formula	symmetry	system	theory	remark	r2SCAN dissociative adsorption energy of H2O (adjacent fragments) [eV]
Nb6InBi	Pm-3	(100) surface plane	r2SCAN	on the Nb side of (100), next to Nb	-2.49
Zr15N16	P-1	(13-1) surface plane	r2SCAN	on (13−1), O next to Zr, H to N	-1.83
GdTl	P4/mmm	(110) surface plane	r2SCAN	on (110), nearest to Gd	-1.86
Ta2Mo3	I4/mmm	(110) surface plane	r2SCAN	on (110), next to Mo and Ta	-2.73
BaSn3	P63/mmc	(10-10) surface	r2SCAN	on (10−10), next to Ba and Sn	-0.07
MoSi2-type Hf2Cu	-	(001) surface plane	r2SCAN	on (001), next to Hf	-2.37
Ba2Rh2In	C2/c	(11-1) surface plane	r2SCAN	on (11−1), O next to Ba, H to Rh	-2.79
ordered Hf0.5Zr2.5Si2	P4/m	(001) surface plane	r2SCAN	on the Zr side of (001), next to Zr	-3.72
ZrPt2Cu	Pmmn	(100) surface	r2SCAN	on (100), O next to Zr, H to Cu, Pt and Zr	-1.62
L12 Ni3Al	-	(111) surface plane	r2SCAN	on (111), O next to Al and Ni, H to Ni	-1.12
Co2Ni13	P-1	(2-10) surface plane	r2SCAN	on (2−10), next to Co and Ni	-1.05
Ta3Al	Cmcm	(001) surface plane	r2SCAN	on (001), O next to Ta, H to Al and Ta	-2.22
Zr4PtGa	I422	(211) surface plane	r2SCAN	on the ZrPt side of (211), O next to Zr, H to Pt and Zr	-3.20
NiPdSi2	Pmc2_1	(110) surface plane	r2SCAN	on (110), next to Si	-2.14
VCrIr2	P4/mmm	(111) surface plane	r2SCAN	on (111), O next to Cr and V, H to Cr, Ir and V	-1.91
CuAl2-type FeSn2	-	(110) surface plane	r2SCAN	on the second side of (110), O next to Fe and Sn, H to Sn	-0.44
ordered Hf0.5Zr0.5Zn	Fm-3m	(110) surface plane	r2SCAN	on (110), O next to Hf and Zr, H to Hf, Zn and Zr	-3.45
CaAg	Cmcm	(010) surface	r2SCAN	on (010), O next to Ca, H to Ag and Ca	-2.19
La4Co2Sn5	C2/m	(20-1) surface	r2SCAN	on (20−1), O next to La, H to Co and La	-2.37
Ti3AlN	Pm-3m	(100) surface	r2SCAN	on the TiAl side of (100), O next to Ti, H to Al and Ti	-1.62
Ti3Al	P63/mmc	(0001) surface	r2SCAN	on (0001), O next to Ti, H to Al and Ti	-3.03
rhombohedral LaGaO3	R-3c	(10-14) surface	r2SCAN	on (10−14), O next to Ga and La, H to O	-1.56
TaNb3C4	Cmmm	(201) surface	r2SCAN	on (201), O next to Ta, H to C	-0.59
Ti4SnSb	I4mm	(001) surface plane	r2SCAN	on the second side of (001), next to Ti	-1.02